First-principles data

r²SCAN run on Y3MgIr2PtZn2 (Amm2) finished: mean Bader charge on yttrium atoms = 1.69 e, mean Bader charge on magnesium atoms = 1.49 e, mean Bader charge on iridium atoms = -2.26 e, mean Bader charge on platinum atoms = -2.06 e, mean Bader charge on zinc atoms = 0.01 e
r²SCAN+rVV10 run on triclinic Bi34Ir3Br37 (P1, triclinic) finished: mean Bader charge on bismuth atoms = 0.75 e, mean Bader charge on iridium atoms = -1.24 e, mean Bader charge on bromine atoms = -0.59 e